- BaSi2 in #191, ε = +1% along [1-100], all other strain components zero: DFT-PBEsol average nearest-neighbor distance 2.736 angstrom, minimum first-shell coordination distance d_min of Ba 3.451 angstrom, maximum distance from Ba to its first-shell neighbors 3.468 angstrom
- Re2O4Cl5 in #1: DFT (LDA) maximum atom-resolved spin moment 0.632 μ_B
- YAgTe2 in #113, uniaxial strain ε = +2% along [110]: DFT-PBEsol average volume per atom 28 Å³ per atom
- ordered SnS0.5Te0.5 in #8: PET-MAD-S 1.6 (machine-learned potential) average volume per atom 29 Å³ per atom